Simulation summary

CaHgO2 (space group R-3m) / r2SCAN+rVV10 / magnetic moment: 0.00 μB per atom
KNiCrF6 (space group #163) / r2SCAN+U+rVV10 (remark: the magnetic order is undecided) / magnetic moment: 0.11 μB per atom
Rb2Cu5S6 (space group #115) / DFT (r2SCAN) / magnetic moment: 0.00 μB per atom
ordered FeSe0.5S1.5 (space group #4) / r2SCAN+rVV10 / magnetic moment: 0.00 μB per atom
Cs5I4Br (space group Cmmm) / hybrid DFT (HSE06) / magnetic moment: 0.00 μB per atom
KMnCl4 (space group P-1) / r2SCAN+U+rVV10 / magnetic moment: 0.67 μB per atom
Sr2MgP2 (space group Pnma) / DFT (r2SCAN) / magnetic moment: 0.00 μB per atom
CsAgSe (space group #62) / r2SCAN+rVV10 / magnetic moment: 0.00 μB per atom